First-principles data

NiSi in Pnma, #62, Al on the Ni site by GGA-PBEsol (remark: not checked against measurements) → formation energy relative to that of Al's most stable site (extreme Ni-rich limit, where a native defect costs no energy) 3.67 eV, formation energy relative to that of Al's most stable site (extreme Si-rich limit, where a native defect costs no energy) 0.00 eV, formation energy relative to that of Al's most stable site (chemical potentials midway between their two extremes) 1.61 eV
NbRh in P2/m, #10, DFT-r2SCAN optimised structure, b0 < a0 < c0 by LAK (remark: the lattice has imaginary phonons at 295 K in one or more functionals) → mean Fermi velocity 4.75 ×10⁵ m/s
one K adatom on free-standing monolayer h-BN with a tetravacancy (one N and its three neighbours removed) with O substituted at all 6 rim sites by rev-vdW-DF2 on r2SCAN+rVV10 geometries (remark: not checked against measurements; leaving the opening costs more) → barrier to pass through the sheet from where it lands 0.19 eV
a-SiO₂ (4.1 OH/nm²), reaction Hacac → acac* + H* (by O-H scission, opening one of the surface's Si-O bonds; Hacac = acetylacetone (enol)), 1.45 nm² supercell, gas pressure 10 Pa by transition-state theory on r2SCAN+rVV10 (remark: this method missed its lab check on sticking probabilities; one patch of a glass that a learned potential made; the product can fall back, so it assumes a further step that takes 1 s; the slab has a lower form; with estimated vibrations) → log10 of the net rate per site in s⁻¹, ignoring competing reactions (150 °C) -5.0, log10 of the net rate per site in s⁻¹, ignoring competing reactions (250 °C) -5.8, log10 of the net rate per site in s⁻¹, ignoring competing reactions (350 °C) -7.3, log10 of the net rate per site in s⁻¹, ignoring competing reactions (450 °C) -8.3
β-Si₃N₄(0001) (6.0 NH₂/nm², 6.0 NH/nm²), surface N atom (bonded to 2 H and 2 Si; donating 2 H bonds to N; 1.4 Å below the adsorbate-free surface's top heavy atom) beside the adsorbed product of the step N-H* + WCl5 → N-WCl4* + HCl, θ = 0.67 nm⁻² by PBEsol ΔSCF on r2SCAN+rVV10 geometries (remark: its lab check passed, but had no case like this; the product may have lower forms) → core-level N 1s binding energy (from the vacuum level of the adsorbate-free surface, calibrated to one measured line) 403.01 eV, core-level N 1s binding-energy shift (relative to the substrate's own line) 2.46 eV
bcc Mo(110) / 3.5 O atoms per nm² / bcc W(110) junction, stack given from the bottom up, maximum strain 0.3%, parallel close-packed rows by LAK + Landauer transport (remark: the same calculation in r2SCAN missed its lab check on sharp joins of pure metals; an idealized interface) → specific resistance 0.745 fΩ m², mean electron reflection probability (incident from the lower Mo) 53.0 %, mean electron reflection probability (incident from the upper W) 25.1 %, Landauer conductance per area 0.5240 ×10¹⁵ S/m²
amorphous InGaZnO₄, O atom (bonded to 2 In, 1 Ga and 1 Zn; to 3 In, 1 Ga and 1 Zn without the defect; 2.87 Å from the defect) at an O vacancy (charge 0; the missing O was bonded to 3 In and 1 Ga; nearest metals In at 1.8 Å, In at 2.0 Å, In at 2.2 Å, Ga at 2.4 Å and Ga at 3.3 Å) by LAK on r2SCAN geometries (remark: such values missed their lab check; a learned potential made the glass) → quadrupole coupling C_Q of ¹⁷O 1.23 MHz
previously adsorbate-free (100) face of MgO loaded with 2.8 HF per square nanometer, 1.41 nm² supercell by r2SCAN+rVV10 (remark: a rebuilt layer, which a real surface needn't reach; from a provisional projection) → mean H-O ICOHP (added H bonded to 1 O) -9.63 eV, mean H-O bond order ICOBI (added H bonded to 1 O) 0.76
the reaction MoOBr2* → MoBr2* + O* on Mo(111) by rev-vdW-DF2 (remark: this method missed its lab check) → activation barrier from the adsorbed reactant 0.50 eV
zincblende ZnSe in F4̄3m, #216 by PBEsol (partly with r2SCAN force constants) + Boltzmann transport (3- and 4-phonon and isotope scattering) (remark: only informally compared with measurements) → lattice thermal conductivity at 200 K 29.6 W/(m K), lattice thermal conductivity at 300 K 18.2 W/(m K), lattice thermal conductivity at 400 K 12.8 W/(m K), lattice thermal conductivity at 600 K 7.71 W/(m K) [observed: thermal conductivity = 18 W/(m K) (300 K, CVD material)]
a-InGaZnO (In:Ga:Zn = 2:1:1), Zn atom (bonded to 4 O; 3.64 Å from the defect) at an O vacancy (charge +2; the missing O was bonded to 4 In; nearest metals In at 2.1 Å, In at 2.5 Å, In at 2.6 Å, In at 2.7 Å and Zn at 3.6 Å) by r²SCAN (remark: such values missed their lab check; a learned potential made the glass) → quadrupole coupling C_Q of ⁶⁷Zn 22.4 MHz, field-gradient asymmetry η 0.18
dissociation step *Rh(C₂H₄)(CO)₂ → *Rh(CO)₂ + *C₂H₄ on the (111) facet of Rh by optB88-vdW//rev-vdW-DF2 (remark: the same calculation in rev-vdW-DF2 missed its lab check; DFT didn't follow the whole path) → activation barrier from the adsorbed reactant 0.72 eV
NiAs₂ in Pbca, #61, r2SCAN-relaxed structure, a < b < c by LAK → ballistic conductance per area (across the (001) plane) 0.115 ×10¹⁵ S/m², ballistic conductance per area (across the (100) plane) 0.0958 ×10¹⁵ S/m², ballistic conductance per area (across the (010) plane) 0.0996 ×10¹⁵ S/m², ballistic conductance per area (across the (110) plane) 0.0996 ×10¹⁵ S/m², ballistic conductance per area (across the (101) plane) 0.102 ×10¹⁵ S/m², ballistic conductance per area (across the (011) plane) 0.110 ×10¹⁵ S/m²
one Pd atom on defect-free freestanding single-layer 1H-MoS₂, landing site, 81 atoms in the sheet supercell by r2SCAN+rVV10 → highest filled level relative to the vacuum (on the atom's side) -5.80 eV, lowest empty level relative to the vacuum (on the atom's side) -4.22 eV
reaction SiCH3* → CH3* + Si* on Si-terminated C49-TiSi2(021) (axes a < c < b) by RPBE//rev-vdW-DF2 (remark: not checked against measurements) → reaction energy (each species adsorbed separately) 0.24 eV
cubic SrTiO₃, Cu at an interstitial site by r²SCAN → Bader charge of the Cu atom (defect charge +3) 1.18 e, Bader charge of the Cu atom (defect charge +2) 1.02 e, Bader charge of the Cu atom (defect charge +1) 0.66 e
formation of MoH(OH)F₄ from MoOF₄ and H₂ via gas-phase addition by transition-state theory with Eckart tunneling on PW6B95-D3(BJ)//ωB97X-D3(BJ) (remark: not checked against measurements; may be far slower at low pressure) → log10 of the rate constant in cm³ molecule⁻¹ s⁻¹ (100 °C, high-pressure limit) -42.8, log10 of the rate constant in cm³ molecule⁻¹ s⁻¹ (200 °C, high-pressure limit) -36.4, log10 of the rate constant in cm³ molecule⁻¹ s⁻¹ (300 °C, high-pressure limit) -32.1, log10 of the rate constant in cm³ molecule⁻¹ s⁻¹ (400 °C, high-pressure limit) -29.1
MoF₆(ads) → MoF₅(ads) + F(ads) on tetragonal MoSi₂(112) (Si termination, Si precoverage 16.9 nm⁻²), supercell area of 1.24 nm² by rev-vdW-DF2 (remark: this method puts whole depositions too far uphill; the layer rearranges into a lower form than its reference; the surface itself rearranges; an adsorbed state may be short-lived; a ligand has nearly left the adsorbed molecule; the layer has a lower arrangement that the search missed) → reaction energy (each species adsorbed separately) -0.62 eV
Co in Fm3̄m, #225, freestanding 0.8-nm-thick (111)-oriented thin film, number of atomic layers N = 4 by r2SCAN on rescaled PBEsol geometries (remark: not checked against measurements) → excess energy over the bulk crystal (0 K) 0.397 eV/atom, excess energy per nominal surface area (0 K) 2.38 J/m²
an isolated pair of neutral Zr and Ba atoms, lowest electronic state found, spin-unrestricted by scalar-relativistic CCSD(T) (remark: less sure, as one determinant describes the pair poorly; unlike r2SCAN's) → net number of unpaired spins (2.4 Å apart) 0.00
isolated Se⁰–I⁰ atom pair, lowest electronic state found, positive when I carries the partial positive charge by scalar-relativistic r2SCAN → dipole moment (0.7 Å apart) -0.97 D, dipole moment (0.8 Å apart) -1.01 D, dipole moment (0.9 Å apart) -0.46 D, dipole moment (1 Å apart) -0.16 D, dipole moment (1.1 Å apart) -0.04 D, dipole moment (1.2 Å apart) 0.01 D
reaction Cu(hfac)(vtms)* → Cu(vtms)* + hfac* on Al-terminated θ-CuAl2(001) precovered with 5.5 CH3 per nm², 1.83 nm² cell, hfac: hexafluoroacetylacetonate, vtms: vinyltrimethylsilane, SiC5H12 by optB88-vdW//rev-vdW-DF2 (remark: the same calculation in rev-vdW-DF2 missed its lab check on clean surfaces' barriers; the surface itself rearranges; the layer rearranges into a higher form than its reference, and a lower one may exist) → energy of the transition state relative to the gas-phase reactant -2.33 eV, energy of the transition state less that on the clean surface, both relative to the gas 1.27 eV
alpha-Al2O3 in R-3c, P on O's site, charge +5, P relaxed off the site, like an interstitial beside a vacancy by HSE → on-site force constant of P (softest direction) 6.6 eV/Å², on-site force constant of P (intermediate direction) 40.4 eV/Å², on-site force constant of P (stiffest direction) 54.4 eV/Å²
gaseous Si(vinyl)Cl, name: chloro(vinyl)silicon by binary-encounter-Bethe (BEB) theory on Hartree-Fock orbitals with an ωB97M-V threshold (remark: not checked against measurements) → electron-impact ionization rate coefficient (Maxwellian electrons, kT = 2 eV) 4.5e-16 m³/s, electron-impact ionization rate coefficient (Maxwellian electrons, kT = 3 eV) 3.2e-15 m³/s, electron-impact ionization rate coefficient (Maxwellian electrons, kT = 5 eV) 1.8e-14 m³/s, electron-impact ionization rate coefficient (Maxwellian electrons, kT = 10 eV) 8.8e-14 m³/s
Rh2Si in Pnma, (001) surface, outer planes as cut: Si/Rh/Rh/Si at depths of 0.0/0.3/1.3/1.6 Å, axes: 5.5 × 3.9 × 7.4 Å by RPBE//rev-vdW-DF2 (remark: not checked against measurements) → work function 4.54 eV
gaseous Ru(Me-amd)2(CO), name: carbonylbis(N,N'-dimethylacetamidinato)ruthenium by r2SCAN-D4//ωB97X-D3(BJ) (remark: not checked against measurements) → vertical ionization energy 6.17 eV, adiabatic ionization energy 6.08 eV, adiabatic electron affinity (the anion is rearranged) 0.89 eV, anion vertical detachment energy (the anion is rearranged) 2.00 eV
4H-SiC, pair made of a Si vacancy and a C vacancy, hexagonal (h) Si site and quasicubic (k) C site, spin moment 2 μB (q = 0) and 1 μB (q = -1), metastable at q = -1 by HSE (remark: the spin is unsure; from an extrapolated curve; such barriers missed their lab check, and real ones can be far lower) → classical capture barrier from the configuration-coordinate curves (electron capture at charge 0) 0.42 eV
vacuum-separated HfO₂ (100) slab containing 8 cation planes and constructed from the tetragonal structure (space group P42/nmc), 1 oxygen per 37 Å² of each face exchanged for 2 fluorine apiece, indices for lattice parameters 3.6, 3.6 and 5.2 Å by HSE06 on r2SCAN+rVV10 geometries (remark: not checked against measurements; it may have no barrier to the lower form; only metastable) → surface energy (mean of both faces, relative to the crystal and free HF and H2O at 0 K) 0.28 J/m², energy relative to the bulk monoclinic (P21/c) phase and free HF and H2O at 0 K 234.8 meV per cation, magnitude of the difference between its faces' vacuum levels 0.66 eV
O-vacancy defect near the interface of an amorphous ZrO₂ film on amorphous Al₂O₃, 0.1 Å into the amorphous Al2O3 from interface 1, total charge +2, reaction: H in the O vacancy + H on a nearby anion → the vacancy + H2 by r²SCAN (remark: one path at one site in one model; only H's modes are counted, with one too many at the saddle; not checked against measurements) → zero-point correction to the forward barrier (with hydrogen) -0.083 eV, zero-point correction to the forward barrier (with deuterium) -0.059 eV, zero-point correction to the reverse barrier (with hydrogen) -0.014 eV, zero-point correction to the reverse barrier (with deuterium) -0.010 eV, zero-point correction to the reaction energy (with hydrogen) -0.069 eV, zero-point correction to the reaction energy (with deuterium) -0.049 eV
added Mo atom in a-Ni₅₀Ta₅₀, initially placed in the largest voids and relaxed, averaged over sites by RPBE on r2SCAN geometries (remark: the same calculation in r2SCAN missed its lab check; a learned potential made the glass; single hops understate the barrier to diffusion) → barrier of the easiest single hop 1.31 eV
3C-SiC:B (F-43m, [B] = 1.5×10²¹ cm⁻³, 3.12% of Si sites), periodically doped with neutral impurities, r2SCAN cell parameters from before doping, excluding SOC by r²SCAN (remark: not checked against measurements) → Fermi level below the valence band edge 0.158 eV, Fermi level below the conduction band edge 1.861 eV
Sc-substituted wurtzite GaN (8.33% cation-site substitution), zero stress, one Ga₄₄Sc₄N₄₈ special quasirandom structure (SQS) by LDA (remark: not checked against measurements) → electromechanical coupling kt² 2.8 %